Simulation summary

| Formula | System | Functional | Remark | Result |
|---|---|---|---|---|
| reaction SiH3CH3* → CH3* + SiH3* on Si-terminated PtSi(011) (axes b < a < c) precovered with 15.8 Si per nm² | surface cell area 1.58 nm² | rev-vdW-DF2 | this method missed its lab check on clean surfaces' barriers; the surface itself rearranges; the layer rearranges into a lower form than its reference; the search may have missed a lower arrangement of the layer | reverse activation barrier from the separately adsorbed products 3.09 eV |
| decomposition of SiHI2* to SiI2* + H* over silicon-terminated Mo3Si(110) with preadsorbed chlorine (4.4 atoms/nm²) | surface cell area 1.35 nm² | r2SCAN+rVV10//rev-vdW-DF2 | the same calculation in rev-vdW-DF2 missed its lab check on clean surfaces' barriers | reverse activation barrier from the separately adsorbed products 0.19 eV |
| surface step Si2H6* + Cl* → SiH3SiH2* + HCl* on the Ni/Si-terminated NiSi(111) surface at a preadsorbed Cl coverage of 6.9 nm⁻² | surface cell area 1.16 nm² | r2SCAN+rVV10//rev-vdW-DF2 | the same calculation in rev-vdW-DF2 missed its lab check on clean surfaces' barriers; the surface itself rearranges | reverse activation barrier from the separately adsorbed products 0.92 eV |
| the reaction CH3CH2OH* → CH3CHOH* + H* on Ru(0001) precovered with 2.0 CH2CHCHCH2 per nm² | 1.02 nm² cell | RPBE//rev-vdW-DF2 | - | reverse activation barrier from the separately adsorbed products 0.77 eV |
| reaction SiCl* → Cl* + Si* on Ni-terminated δ-Ni2Si(100) (axes b < a < c) precovered with 15.3 Si per nm² | surface cell area 1.05 nm² | rev-vdW-DF2 | this method missed its lab check on clean surfaces' barriers; the barrier may be too high, as the path starts above the reactants' lowest state | reverse activation barrier from the separately adsorbed products 0.86 eV |
| decomposition of Si3H8* to SiH3SiH2* + SiH3* on CO-covered Co/Si-terminated CoSi(100) at 3.4 CO/nm² | surface cell area 1.17 nm² | r2SCAN+rVV10//rev-vdW-DF2 | the same calculation in rev-vdW-DF2 missed its lab check on clean surfaces' barriers; the barrier may be too low, as DFT didn't follow the whole path; the slab's lower magnetic state isn't used | reverse activation barrier from the separately adsorbed products 2.52 eV; energy of the transition state relative to the gas-phase reactant -2.12 eV; energy of the transition state less that on the clean surface, both relative to the gas 1.40 eV |
| splitting of CH3OH* into CH3* and OH* on the (211) face of iridium with preadsorbed fluorine at 12.8 × 10¹⁴ cm⁻² | surface cell area 1.09 nm² | optB88-vdW//rev-vdW-DF2 | the same calculation in rev-vdW-DF2 missed its lab check on clean surfaces' barriers; the layer rearranges into a higher form than its reference, and a lower one may exist; the barrier may be far too high, as the path may not begin at the reactant's lowest pose | reverse activation barrier from the separately adsorbed products 0.90 eV |
| bond scission CH3CH2I* → CH2CH2I* + H* on Mo(110) bearing 1.1 coadsorbed toluene per nm² | surface cell area 1.75 nm² | r2SCAN+rVV10//rev-vdW-DF2 | the same calculation in rev-vdW-DF2 missed its lab check on clean surfaces' barriers; an adsorbed state may be short-lived; the path may rise further; only an estimate, as no saddle converged; further bonds break past the saddle | reverse activation barrier from the separately adsorbed products 0.03 eV |
| AlCl* dissociation to Al* + Cl* on O-precovered (8.9 nm⁻²) Al/Rh-terminated RhAl(110) | surface cell area 1.01 nm² | optB88-vdW//rev-vdW-DF2 | the same calculation in rev-vdW-DF2 missed its lab check on clean surfaces' barriers; the surface itself rearranges; the saddle has no imaginary mode on a rigid slab; the layer rearranges into a higher form than its reference, and a lower one may exist; may include a further rebuilding of the surface | reverse activation barrier from the separately adsorbed products 0.94 eV |
| the reaction SiH4* + I* → SiH3* + HI* on Si-terminated NbSi2(10-12) precovered with 5.2 I per nm² | 1.53 nm² cell | rev-vdW-DF2 | this method missed its lab check on clean surfaces' barriers; the layer rearranges into a higher form than its reference, and a lower one may exist; an adsorbed state may be short-lived; the barrier may be too high, as the path starts above the reactants' lowest state | reverse activation barrier from the separately adsorbed products 1.68 eV |
| the reaction H2* → 2 H* on Si-terminated IrSi(011) (axes b < a < c) precovered with 15.3 Si per nm² | 1.57 nm² cell | r2SCAN+rVV10//rev-vdW-DF2 | the same calculation in rev-vdW-DF2 missed its lab check on clean surfaces' barriers; the surface itself rearranges; the layer is metastable | reverse activation barrier from the separately adsorbed products 2.34 eV |
| the reaction HCOOH* → HCO* + OH* on Rh(211) precovered with 2.8 CH2CHCH2 per nm² | 1.07 nm² cell | RPBE//rev-vdW-DF2 | an adsorbed state may be short-lived; the layer rearranges into a higher form than its reference, and a lower one may exist | reverse activation barrier from the separately adsorbed products 0.85 eV |